| formula | symmetry | functional | result |
|---|---|---|---|
| Ti$_2$FeCu | No. 123 | r²SCAN | calculated density 6.636 g/cm^3; avg. NN distance r$_{NN}$ 2.575 Å; lattice parameter along the a axis 2.948 Å; c-axis length 6.194 Å; mean bond length between the Ti site and its 14 nearest neighbours 2.769 Å |
| WMoSe$_4$ | No. 6 | rev-vdW-DF2 | ΔH$_f$ -0.6 eV atom⁻¹ |